First-principles data

1. protolytic elimination of HCl from In(NH2)Cl2 + NH3 to form In(NH2)2Cl in the gas phase: PW6B95-D3(BJ)//ωB97X-D3(BJ) 298 K reaction enthalpy 101.5 kJ/mol
2. amorphous gallium zinc oxide with an atomic Ga:Zn ratio of 5:1, Ga atom (neighbours O at 1.87, 1.87 and 1.95 Å; H at 1.56 Å; nearest metal Ga at 3.03 Å; 1.56 Å from the defect) at an O vacancy holding one H (charge +1; as H on metal; the missing O was bonded to 2 Ga and 1 Zn; nearest metals Ga at 1.8 Å, Ga at 2.2 Å, Zn at 2.4 Å, Ga at 2.9 Å and Ga at 3.1 Å): r²SCAN ΔSCF (remark: not checked against measurements; a learned potential made the glass; without the cell's charged background, about 0.2 eV higher per unit of positive charge) E_B(Ga 2p) − ⟨E_B(Ga 2p, defect-free film)⟩ 0.41 eV
3. rutile GeO2, substitutional cobalt on the germanium site, charge -1, atom: Ge with 6 O at 1.85 to 1.92 Å, 2.8 Å from the defect: PBEsol ΔSCF on r²SCAN geometries (remark: such values missed their lab check) Ge 2p core-level shift relative to the perfect crystal -0.55 eV
4. Pt(111)/w-AlN(0001)/Pt(111) capacitor in short circuit, 8 cation planes thick, fcc Pt strained to fit the film, abrupt single-domain model, with 1/3 N removed for each outermost cation at its top interface: r²SCAN+rVV10 (remark: not checked against measurements; an electrode reconstructed; such voltages were far off in lab checks, mostly with the wrong sign) built-in bias from the top-minus-bottom electron barrier difference at zero electric displacement -1.30 V
5. Ge, manganese interstitial, at the measured lattice, charge +2, spin 5/2, about Td symmetry, nucleus: Mn with 10 Ge at 2.57 to 2.88 Å, part of the defect and with the most spin: r²SCAN on HSE06 geometries (remark: not checked against measurements) nuclear quadrupole coupling constant of ⁵⁵Mn 0.00 MHz
6. a single Cr adatom on Rh(110): DFT (PBEsol) shortest interatomic distance to Rh at the top of the lowest hopping barrier 2.25 Å, adatom height at the transition state of the easiest hop, relative to the clean surface's outermost atom 0.99 Å, net Bader charge at the saddle point of the lowest-energy hopping path 0.73 e, abs(μ_spin) on the adatom (Hirshfeld, easiest-hop saddle) 2.58 μ_B
7. oxidative attack of H2O2 on the Ga–As bond of the Ga(OH)2(H2O)–AsH2 cluster model of GaAs in water, 6 extra explicit H2O, [etchant] = 1 M, multistep oxidation pathway: ωB97M-V/SMD//B3LYP-D4 (remark: this method missed its lab check; the change with temperature is unreliable; probably too high, as this functional overestimates saddles with a long O-O bond; the metal has fewer neighbors than in many solids, so may react far more easily than its film; the metal may hold too few waters; ωB97M-V's barriers on metals are below measured ones) Gibbs free energy of activation ΔG‡ at 80 °C for the greatest climb from the reactants or any previously reached minimum 120.6 kJ/mol, log10 of the Eyring rate constant per bond (s⁻¹) at 80 °C and 1 M etchant -5.0
8. F2 over chlorinated rutile TiO2(110) bearing Cl at 2.6 nm⁻² in terminal and 2.6 nm⁻² in bridging sites, molecular adsorption, coverage 0.87 nm⁻²: RPBE-D3//r²SCAN+rVV10 (remark: not checked against measurements; depends on the slab's thickness; at best metastable, as a reacted form is lower in r2SCAN+rVV10) adsorption energy (negative if bound) -0.10 eV
9. otherwise hydrogen-covered silicon (110) face, band of the bend of SiH bonded to Ge and two Si (2 modes per cell) beside the reacting site before the step SiH3CH3(g) → SiH2CH3* + H* (at two bonded surface atoms (bare Ge and bare Ge)), cell covering 1.3 square nanometres: DFT (PBEsol) (remark: not checked against measurements; rough, from few k-points) sum of the two in-plane components of the infrared intensity per cell 510 km/mol
10. ordered Hf0.5Zr0.5O2 in Pc, substitutional tantalum on the hafnium site complexed with substitutional magnesium on the hafnium site, polar orthorhombic phase, Hf and Zr in alternate (001) planes, charge -2, spin 1/2, about C1 symmetry, nucleus: Zr with 7 O at 2.04 to 2.27 Å, 3.41 Å from the atom with the most spin: PBEsol on HSE06 geometries net unpaired spin inside the atomic Voronoi polyhedron 0.030 electrons
11. free-molecule process NbCl5(thf) + e⁻ → NbCl4(thf)⁺ + Cl⁻ + e⁻, thf: tetrahydrofuran: r²SCAN-D4//ωB97X-D3(BJ) (remark: not checked against measurements) thermodynamic threshold (T = 0 K) 6.43 eV
12. amorphous In-Ga-Zn oxide (In:Ga:Zn = 1:4:1), O atom (bonded to 2 In and 2 Ga; 3.91 Å from the defect) at interstitial H (charge +1; as a hydroxyl; nearest metals Ga at 2.4 Å, Ga at 2.4 Å, Ga at 2.7 Å, In at 3.1 Å and Ga at 3.1 Å): LAK on r²SCAN geometries (remark: such values missed their lab check; a learned potential made the glass) C_Q (e²qQ/h) of ¹⁷O -2.03 MHz
13. SF4/monoclinic HfO2(-111) adsorption system, bare surface, coverage 0.76 per nm², reacted: split into SF3 (on Hf and O) and F (on Hf), 1 S-F bond opened: HSE06-D3//r²SCAN+rVV10 (remark: not checked against measurements; other products may be lower) reactive chemisorption energy, gas-phase reference (negative = exothermic) -2.86 eV
14. α-cristobalite SiO2(101) at a hydroxyl coverage of 4.9 nm⁻² (one OH per silanol Si), reaction O-AlMe(OiPr)* + H2O2 → O-Al(OMe)(OiPr)* + H2O (oxidant's insertion; following O-H* + AlMe2(OiPr) → O-AlMe(OiPr)* + CH4; the grafted Al is bonded to one O and one OH of the surface), calculated in a cell of 1.63 square nanometers: HSE06-D3(BJ)//r²SCAN+rVV10 with a CCSD(T) cluster correction (remark: not checked against measurements) energy change on reactant adsorption (adsorbed minus separated) -0.81 eV, net energy change from isolated reactants to isolated products -3.85 eV, energy change on going from infinitely separated reactants to surface-bound products, before any desorb -4.32 eV, ΔE for desorption of the volatile product 0.47 eV
15. the reaction HCHO* → CH2* + O* on Ru(0001) precovered with 1.3 PhEt per nm², 1.59 nm² cell, PhEt: ethylbenzene: harmonic transition-state theory on RPBE//rev-vdW-DF2 log10 of the rate constant of the forward reaction in s⁻¹ at 200 °C 3.6, log10 of the rate constant of the forward reaction in s⁻¹ at 300 °C 5.3, log10 of the rate constant of the forward reaction in s⁻¹ at 400 °C 6.5, 300 °C reverse rate constant per site at unit coverages, log10(k/s⁻¹) -4.0
16. amorphous indium zinc oxide with an atomic In:Zn ratio of 5:1, Zn atom (bonded to 5 O; 2.56 Å from the defect) at interstitial H (charge -1; as a hydroxyl; nearest metals Zn at 2.3 Å, Zn at 2.6 Å, In at 2.7 Å, In at 2.7 Å and In at 3.0 Å): DFT (r2SCAN) (remark: not checked against measurements; a learned potential made the glass; it may ionize in a larger cell; metals trap two of the electrons, and in HSE06 such forms are almost never as stable as charge +1; includes a lasting rearrangement of the glass; without the cell's charged background, about 0.2 eV higher per unit of positive charge; with the core hole its sign may differ) Zn 1s XPS binding energy shift (initial-state approximation) referenced to the mean of all Zn sites in the defect-free film -0.19 eV, Zn 1s binding energy shift in the initial-state approximation, relative to the same atom without the defect -0.23 eV
17. H2F3⁻-induced splitting of the Si–N bond of the water-solvated silicon nitride cluster Si(OH)3-NHSi(OH)3, plus 3 explicit H2O, etchant conc. 1 M, proceeding associatively on a path other than the lowest found: LC-ωPBE-D3(BJ)/SMD//B3LYP-D4 (remark: this method missed its lab check; ωB97M-V's Si-N barriers are far below those from measured etch rates) Gibbs free energy of activation ΔG‡ at 25 °C for the greatest climb from the reactants or any previously reached minimum 46.5 kJ/mol
18. carbon vacancy close to the interface between a SiO2 overlayer and 4H-SiC(1-100), in 4H-SiC, d = 3.7 Å from interface 1, site CN = 4 (Si): hybrid DFT (HSE06) (remark: one site in one model; this method missed its lab check) ε(-1/-2) − E_VBM, 4H-SiC 2.81 eV, depth of the -1/-2 charge transition level below the conduction band edge of 4H-SiC 0.32 eV, (-1/-2) charge transition level above the a-SiO2 VBM 4.97 eV, trap level (-1/-2) below E_C of a-SiO2 2.51 eV
19. (0001) surface of fluorinated α-Al2O3, 10.2 F atoms/nm², top Al atom (originally bonded to 3 F and 3 O) carrying 1 acnac (the surface has 1 F fewer; acnac = 4-iminopent-2-en-2-olate), reconstructed surface, 1.37 nm² cell: r²SCAN+rVV10 (remark: the surface has many rebuilt forms, and lower ones may exist) Bader atomic charge of Al 2.61 e, summed ligand Bader charge -0.80 e, outward atomic displacement of Al 0.00 Å, smallest bond length linking the aluminum atom to the surface 1.75 Å, no. of Al-surface bonds left 5
20. N-terminated ε-TaN(10-11) surface with one N atom 2.4 Å below it replaced by Zn: BEEF-vdW on rescaled rev-vdW-DF2 geometries (remark: the same calculation in rev-vdW-DF2 missed its lab check on pure metals) ΔE_sub for Zn replacing N, bulk Zn and gas-phase NH3 − 3/2 H2 references 6.32 eV, segregation energy relative to the equivalent site 4.8 Å below the surface (negative if this site is favored) -0.96 eV
21. aqueous [Ce(C2H3O2)(OH)(H2O)6]²⁺, tricapped trigonal prismatic, singlet, ligand bound by 2 carboxyl O; ligand, in any protonation state: acetate: B3LYP-D4/C-PCM with no outer waters highest ν_harm 3830 1/cm
22. bilayer of a-Al2O3 on top of a-InGaZnO4, In atom (bonded to 1 N at 2.12 Å and 5 O at 2.17 to 2.45 Å; bonded to the added N; 1.0 Å into the amorphous InGaZnO4 from the interface) at an O vacancy with added N (charge -1; 0.1 Å into the amorphous InGaZnO4 from the interface) in a stack: r²SCAN ΔSCF on HSE06 geometries (remark: atoms' shifts narrowly missed their lab check; one small model of the interface; includes a wider rearrangement of the stack) XPS binding-energy shift of In 3d from the same atom's defect-free value -0.50 eV
23. amorphous InGaZnO4 of low density (4.75 g/cm³), O atom (bonded to 2 In, 1 Ga and 1 Zn; 2.43 Å from the defect) at an O vacancy (charge +2; the missing O was bonded to 1 In, 1 Ga and 2 Zn; nearest metals Zn at 1.9 Å, Ga at 2.2 Å, In at 2.6 Å, Zn at 2.7 Å and Zn at 3.0 Å): DFT (r2SCAN) (remark: such values missed their lab check; a learned potential made the glass; includes a lasting rearrangement of the glass) C_Q (e²qQ/h) of ¹⁷O -1.03 MHz, asymmetry η_Q of the quadrupole coupling tensor 0.63
24. amorphous In-Ga oxide (In:Ga = 1:1), In atom (bonded to 5 O and 1 H; to 5 O without the defect; 2.29 Å from the defect) at interstitial H (charge -1; as H on metal; nearest metals Ga at 1.5 Å, In at 2.3 Å, Ga at 3.2 Å, In at 3.3 Å and Ga at 3.3 Å): HSE06 on r²SCAN geometries (remark: such values missed their lab check, which had only other elements; a learned potential made the glass; usually not the lowest form at this charge) ¹¹⁵In NQCC (C_Q) -305 MHz